Calculations on BaAl$_{2}$Sb$_{2}$O$_{7}$ (R32) (gap: HSE06, wavelength: 589, thickness: 500) with r2SCAN yield a theoretical Kane energy at the minimum direct band gap of 2.49 eV.

With r2SCAN, we obtain for Bi$_{2}$SeS$_{2}$ (R$\bar{3}$m) a theoretical Kane energy at the minimum direct band gap of 0.16 eV.

Calculations on CuAlSeS (I2$_{1}$2$_{1}$2$_{1}$) with r2SCAN yield a theoretical Kane energy at the minimum direct band gap of 1.14 eV.

With r2SCAN, we obtain for LaCuOTe (P4/nmm) a theoretical Kane energy at the minimum direct band gap of 0.00 eV.

Calculations on Y$_{4}$Ti$_{3}$SnO$_{14}$ (R$\bar{3}$m) with r2SCAN yield a theoretical Kane energy at the minimum direct band gap of 1.47 eV.

With r2SCAN, we obtain for Li$_{2}$SnSe$_{3}$ (Cc) a theoretical Kane energy at the minimum direct band gap of 1.27 eV.

Calculations on Cu4O3 (I41/amd) with r2SCAN+U yield a theoretical Kane energy at the minimum direct band gap of 0.00 eV, a theoretical optical absorption edge minus bandgap of 0.32 eV, a birefringence at 589 nm of 0.718 and a refractive index at a wavelength of 589 nm of 2.71.

With r2SCAN, we obtain for ScAl3N4 (Amm2) a theoretical Kane energy at the minimum direct band gap of 0.02 eV.

With r2SCAN, we obtain for CdInSbTe (R3m) a theoretical Kane energy at the minimum direct band gap of 10.47 eV.

Calculations on aluminum antimonide (F$\bar{4}$3m) with r2SCAN yield a theoretical Kane energy at the minimum direct band gap of 17.56 eV.

Calculations on Ca3MoO6 (R-3) with r2SCAN yield a theoretical Kane energy at the minimum direct band gap of 0.00 eV.

With r2SCAN+rVV10, we obtain for BaMg$_{2}$Sb$_{2}$ (P$\bar{3}$m1) a theoretical Kane energy at the minimum direct band gap of 1.31 eV.